Simulation summary

At the HSE level, W2NiPt (space group Pmmm) (on the lattice of W2RuPt) shows a DOS within ~0.2 eV of EF of 0.551 states/eV per atom and a Fermi velocity averaged over the Fermi surface of 4.536 10⁵ m/s.
According to PET-OMat-S (machine-learned potential), Hf2N3Y (space group P-3m1, no. 164) has a wavenumber of the lowest-lying optical phonon at the Brillouin zone centre (negative if imaginary) of 98.77 cm^-1.
At the r²SCAN level, Cu2InBTe3Se (space group P1) shows a V/N of 24.5 Å³ per atom.
At the GGA-PBEsol level, reidite (zirconium(IV) silicate) (+2.4% biaxial strain in the (001) plane, other dimensions held) shows a calculated band-gap energy of 4.01 eV. Measurements on unstrained ZrSiO4 (amorphous) find a band gap of 6.0 eV.